compound, symmetry, system, functional, remark, result
Ga7AlN6P2, Pm, "neutral Ga vacancy (site 4 of 5), 32-atom cell", PBEsol, "doubtful: the moment doesn't fit the electron count, so bands are partly filled on this k-mesh", M_tot per cell 1.145 μB; highest spin magnetic moment among all atomic sites 0.192 μB
orthorhombic W2MoVSe8, Pmm2, -, rVV10, -, mean density of states in a window of roughly ±0.4 eV centred on E_F 0.384 states/eV per atom
tetragonal LiZnPO4, I-4, "(1 0 0) surface plane, d_slab = 11.8 Å", vdW-DF3-opt1, -, IP 7.8 eV
rhombohedral ScCd3InO6, R3m, "zinc-on-indium substitution, 1 of 4 replaced", r²SCAN+rVV10, "doubtful: the moment doesn't fit the electron count, so bands are partly filled on this k-mesh", calculated largest eigenvalue gap in the neighborhood of the Fermi level 0.947 eV; calculated ε(lowest unoccupied) − ε(highest occupied) 0.000 eV
orthorhombic Nb2WRuO8, Cmmm, "(0 1 0) surface plane, d_slab = 10.3 Å", LDA, -, mean density of states in a window of roughly ±0.2 eV centred on E_F 0.590 states/eV per atom
ScFeSi, P4/nmm, "neutral Sc vacancy, 24-atom cell, from the pure elements", PBEsol, -, formation energy E_f 3.6 eV
monoclinic La2PtSi2, C2/m, "(0 1 0) surface plane, d_slab = 6.4 Å", PBEsol, -, mean density of states in a window of roughly ±0.2 eV centred on E_F 0.842 states/eV per atom
monoclinic Zr2TiPdNi3P4, Pm, -, SevenNet-l3i5 (machine-learned potential), -, S-wave velocity of the polycrystalline material 3.076 km/s; Θ_D (elastic) 417.6 K